Simulation summary

We ran HSE06 ΔSCF on r2SCAN geometries on a Ga_{Al}-N_{O} pair in alpha-Al2O3 (space group R-3c) (charge -1, atom: Al with 1 N at 1.82 Å and 5 O at 1.87 to 2.02 Å, 1.8 Å from the defect) (remark: such values missed their lab check, which had only other elements) and found that its Al 2p binding energy shift with respect to the pristine bulk is -1.11 eV.